Computed values

r²SCAN on HSE06 geometries predicts that a rhodium substitutional on silicon (Rh(Si)) in zincblende silicon carbide (3C polytype, charge -1, spin 1, about Cs symmetry, nucleus: C with 3 Si at 1.84 to 1.87 Å and 1 Rh at 2.02 Å, 2.02 Å from the atom with the most spin, the higher in isotropic coupling's size of 2 such) (remark: the ground state is unsure) has an atomic spin population (Voronoi partitioning) of 0.114 electrons.
DD-PBE0 on HSE06 geometries gives the complex formed by an oxygen vacancy and an aluminum substitutional on yttrium (V(O)–Al(Y)) in cubic yttrium oxide (space group #206) (charge -1, spin 1/2, on the Y site with 6 O at a mean 2.28 Å, about C1 symmetry, nucleus: Y with 5 O at 2.15 to 2.37 Å, 3.62 Å from the atom with the most spin) an atomic spin population (Voronoi partitioning) of 0.089 electrons.
HSE06 hybrid DFT gives a manganese substitutional on tin (Mn(Sn)) in rutile tin dioxide (charge 0, spin 3/2, about D2h symmetry, nucleus: Sn with 6 O at 2.06 to 2.09 Å, 3.69 Å from the atom with the most spin, mean of 4 alike) an atomic spin population (Voronoi partitioning) of 0.001 electrons, a l = 0 projected spin population in the atom's PAW sphere of 0.002 electrons, a l = 1 component of the spin population in the atom's PAW sphere of 0.001 electrons and a d contribution to the site's PAW-sphere spin magnetisation of -0.001 electrons.
HSE06 hybrid DFT predicts that the complex formed by a gallium substitutional on silicon and a gallium substitutional on silicon (Ga(Si)–Ga(Si)) in alpha-quartz silica (space group #154) (charge -1, spin 1/2, about C1 symmetry, nucleus: Si with 4 O at 1.58 to 1.63 Å, 3.62 Å from the atom with the most spin) has an atomic spin population (Voronoi partitioning) of 0.000 electrons.
PBEsol on HSE06 geometries gives the complex formed by a fluorine substitutional on oxygen and an aluminum substitutional on hafnium (F(O)–Al(Hf)) in hafnium oxide (space group #29) (charge +1, spin 1/2, on the O site with 3 Hf at a mean 2.10 Å, about C1 symmetry, nucleus: Hf with 7 O at 2.01 to 2.30 Å, 2.3 Å from the atom with the most spin) (remark: a lower, rearranged state exists; the electron may be partly the host's own) an atomic spin population (Voronoi partitioning) of -0.005 electrons.
r²SCAN on HSE06 geometries gives Si on Zr's site next to Ti on Zr's site in monoclinic ZrO2 (space group P21/c) (charge -1, spin 1/2, about C1 symmetry, nucleus: Si with 4 O at 1.64 to 1.71 Å and 1 Ti at 2.84 Å, part of the defect, 2.84 Å from the atom with the most spin) an atomic spin population (Voronoi partitioning) of 0.001 electrons.
HSE06 hybrid DFT predicts that C on O's site next to Fe on Ga's site in β-Ga2O3 (space group C2/m) (charge +3, spin 2, on the Ga site with 6 O at a mean 2.00 Å and the O site with 3 Ga at a mean 1.87 Å, about Cs symmetry, nucleus: Fe with 3 O at 1.97 to 2.15 Å and 1 C at 2.49 Å, part of the defect and with the most spin) has an atomic spin population (Voronoi partitioning) of 3.673 electrons, a l = 0 projected spin population in the atom's PAW sphere of 0.032 electrons, a l = 1 component of the spin population in the atom's PAW sphere of 0.046 electrons and a d contribution to the site's PAW-sphere spin magnetisation of 3.509 electrons.
r²SCAN on HSE06 geometries predicts that the complex formed by a phosphorus substitutional on silicon and a hafnium substitutional on silicon (P(Si)–Hf(Si)) in β-silicon nitride (charge 0, spin 1/2, about C1 symmetry, nucleus: Si with 4 N at 1.73 to 1.74 Å, 4.61 Å from the atom with the most spin) (remark: this charge is never the stable one) has an atomic spin population (Voronoi partitioning) of 0.022 electrons.
DD-PBE0 on HSE06 geometries gives N on O's site next to N on O's site in hexagonal La2O3 (space group P-3m1) (charge +2, spin 1, on the O site with 6 La at a mean 2.73 Å and the O site with 4 La at a mean 2.39 Å, about Cs symmetry, nucleus: La with 6 O at 2.32 to 2.83 Å and 2 N at 2.61 to 2.93 Å, 2.93 Å from the atom with the most spin) an atomic spin population (Voronoi partitioning) of 0.033 electrons.
HSE06 hybrid DFT predicts that the complex formed by an yttrium substitutional on hafnium and a silicon antisite on the hafnium site (Y(Hf)–Si(Hf)) in hafnium silicate (space group #141) (charge 0, spin 1/2, about Cs symmetry, nucleus: Si with 4 O at 1.59 to 1.70 Å, 1.7 Å from the atom with the most spin) (remark: a lower, rearranged state exists) has an atomic spin population (Voronoi partitioning) of -0.007 electrons, a l = 0 projected spin population in the atom's PAW sphere of -0.004 electrons, a l = 1 component of the spin population in the atom's PAW sphere of -0.010 electrons and a d contribution to the site's PAW-sphere spin magnetisation of 0.001 electrons.
DD-PBE0 on HSE06 geometries gives the complex formed by an interstitial sodium atom and a zinc substitutional (Naᵢ–Zn(Si)) in silicon (charge 0, spin 1/2, about Cs symmetry, nucleus: Si with 4 Si at 2.33 to 2.35 Å, 3.86 Å from the atom with the most spin) (remark: probably depends on the cell's size) an atomic spin population (Voronoi partitioning) of 0.025 electrons.
PBEsol on HSE06 geometries gives the complex formed by a tungsten substitutional on hafnium and a lanthanum substitutional on zirconium (W(Hf)–La(Zr)) in HZO (space group #7) (polar orthorhombic phase, Hf and Zr in alternate (001) planes, charge -1, spin 1, about C1 symmetry, nucleus: La with 8 O at 2.24 to 2.90 Å, part of the defect, 3.76 Å from the atom with the most spin) an atomic spin population (Voronoi partitioning) of 0.009 electrons.